m-zirconia, zirconium interstitial (Zr_i), charge +3, spin 1/2, about C1 symmetry, nucleus: Zr with 7 O at 2.03 to 2.38 Å and 1 Zr at 2.57 Å, part of the defect and with the most spin by HSE06 hybrid DFT (remark: hardly checked against measurements for such a metal; the orbital term is left out, and may be large; the isotropic part lacks core polarization) → ⁹¹Zr anisotropic hyperfine coupling constant b (A∥ = a + 2b) -18.8 MHz
HfZrO4 (HZO) (Pc), antimony replacing hafnium (Sb_Hf), polar orthorhombic phase, Hf and Zr in alternate (001) planes, charge -2, spin 1/2, about C1 symmetry, nucleus: Zr with 7 O at 2.13 to 2.35 Å, with the most spin by r2SCAN on HSE06 geometries (remark: hardly checked against measurements for such a metal; this charge is never the stable one; a lower, rearranged state exists; the orbital term is left out, and may be large; the isotropic part lacks core polarization; in a test radical the isotropic part was over 25% off the all-electron value) → ⁹¹Zr anisotropic hyperfine coupling constant b (A∥ = a + 2b) -7.33 MHz